compound; symmetry; case; functional; remark; result; observed
monoclinic AsClSe; No. 12; under an applied pressure of 4 GPa; rVV10; without LO-TO splitting; highest phonon wavenumber at q = 0 (without LO–TO splitting) 271 cm^-1; -
Cu2Ga2SeTe3; C2; -3.6% biaxial strain in the (001) plane; GGA-PBEsol; -; atomic volume 24.4 Å^3/atom; -
orthorhombic ordered Hf0.5Zr0.5Ir2Ga; No. 65; -; HSE; -; computed energy band gap 0.00 eV; -
cubic AsLiRuTi; No. 216; -; HSE; -; computed energy band gap 1.70 eV; -
cubic NbV2; No. 227; -; HSE; -; DOS within ~0.2 eV of E_F 1.280 states/eV per atom; -
rhombohedral ordered Hg0.4Zn0.6Se0.8Te0.2; No. 160; under an applied pressure of 2 GPa; r2SCANh; -; atomic volume 25.6 Å^3/atom; -
tetragonal As4BeSiSnZn; No. 82; -; LDA; -; electron effective mass m* 0.27 m₀; -
tetragonal BPSi2; No. 122; -; PBEsol on HSE06 bands+SOC; -; "orientation-averaged electron mobility at room temperature 896.2 cm²/(V s); electron mobility perpendicular to the c axis at room temperature 1259 cm²/(V s); 300 K electron mobility along the crystallographic c-axis 170.2 cm²/(V s); μ_h (300 K, directional average) 686.4 cm²/(V s); hole mobility in the ab plane at room temperature 667.3 cm²/(V s); hole mobility along the c axis at room temperature 724.6 cm²/(V s)"; -
orthorhombic AgCaPd; No. 74; -; rev-vdW-DF2; -; DOS within ~0.2 eV of E_F 0.336 states/eV per atom; -
monoclinic Cu2GeS3TeZn; No. 8; -; r²SCAN; -; atomic volume 20.5 Å^3/atom; -
monoclinic ordered MgZr0.5Ti0.5O3; No. 12; -; GGA-PBEsol; -; "softest optical mode frequency at q = 0 (negative if unstable) -124.5 cm^-1; direction-averaged optical dielectric constant 5.310; direction-averaged n(0) 2.304"; -
base-centered orthorhombic (BCO) NiTi; -; biaxially strained by -0.5% in the (001) plane; HSEsol; -; computed energy band gap 0.00 eV; unstrained NiTi (austenite, Pm-3m): band gap = 0 eV (metallic, no gap)
BaSrLa4Ca2O10; I422; -; SevenNet-l3i5+D3(BJ) (machine-learned potential); -; ΔE_f -3.09 eV per atom; -
monoclinic Mo5Ta; No. 10; uniaxial strain ∥ [100]: +2%; HSE; -; "DOS within ~0.2 eV of E_F 0.390 states/eV per atom; strain-induced change in total energy 5.913 meV atom⁻¹; uniaxial stress (tension positive) 6.170 GPa"; -
monoclinic As2Ba; No. 11; -; SCAN; doubtful: it includes the strain energy of another functional's geometry; ΔE_f -0.92 eV per atom; -
trigonal AlIn5P6; No. 156; -; PET-OMAD-S (machine-learned potential); -; ΔE_f -0.25 eV per atom; -
trigonal CuIO6Sr; No. 149; +1.5% axial strain along [1-100] at fixed cross-section; GGA-PBEsol; -; maximum spin magnetic moment on a single atom 0.908 Bohr magnetons; -
tetragonal CaIrMnSi2; No. 119; -; HSE; without LO-TO splitting; highest phonon wavenumber at q = 0 (without LO–TO splitting) 386 cm^-1; -
orthorhombic ordered Cs2CdSn0.5Si0.5; No. 38; -; OFR2; -; computed direct band gap 0.275 eV; -
tetragonal Na2O2Zn; No. 139; -; GGA-PBEsol; -; bulk modulus 49 GPa; -
hexagonal GeNbRu; No. 187; -; GGA-PBEsol; without LO-TO splitting; highest phonon wavenumber at q = 0 (without LO–TO splitting) 274 cm^-1; -
NaMg3ZnPAs2; Pmm2; -; r²SCAN; -; "softest optical mode frequency at q = 0 (negative if unstable) -51.50 cm^-1; direction-averaged optical dielectric constant 7.747; direction-averaged n(0) 2.783"; -
KNaTl2I4; P2/m; +3% uniaxial strain along [100], other dimensions held; r²SCAN; -; "strain-induced change in total energy 2.551 meV atom⁻¹; uniaxial stress (tension positive) 0.633 GPa"; -
monoclinic AsBa4BrCl4; No. 8; -; r²SCAN; -; ΔE_f -2.50 eV per atom; -
MgZr2Rh; P4mm; at 4.5 GPa; GGA-PBEsol; -; computed energy band gap 0.00 eV; -
LaCd2HgSi; I4mm; -; r²SCAN; -; softest optical mode frequency at q = 0 (negative if unstable) 52.02 cm^-1; -
MoB2; P63/mmc; -; r²SCAN; -; softest optical mode frequency at q = 0 (negative if unstable) 120.0 cm^-1; -
L21 Fe2GaMn; No. 225; -; MS-B86bl; not the ground state; "DOS within ~0.2 eV of E_F 1.367 states/eV per atom; average band velocity magnitude at E_F 1.785 10⁵ m/s; spin polarization near E_F -22.40 %; maximum spin magnetic moment on a single atom 2.052 Bohr magnetons"; -
orthorhombic ordered LaRu2Si1.5Ge0.5N; No. 38; -; LDA; doubtful: it includes the strain energy of another functional's geometry; enthalpy of mixing ΔH_mix from the I4/mmm end members LaRu2Si2N and LaRu2Ge2N 2.279 meV atom⁻¹; -
cubic Fe2InSc; No. 225; -; r²SCAN; doubtful; atomic volume 16.4 Å^3/atom; -
cubic O4SrZn3; No. 221; -; rigid-ion Morse (force field); -; "G_Hill 69.36 GPa; Young's modulus (Voigt–Reuss–Hill average) 173.5 GPa; C11 216.2 GPa; C12 65.78 GPa; C44 65.71 GPa; ν_H 0.251"; -
SrCaN4; C2; +2% uniaxial strain along [010], other dimensions held; GGA-PBEsol; -; "DOS within ~0.2 eV of E_F 0.439 states/eV per atom; strain-induced change in total energy 1.852 meV atom⁻¹; uniaxial stress (tension positive) 2.002 GPa"; -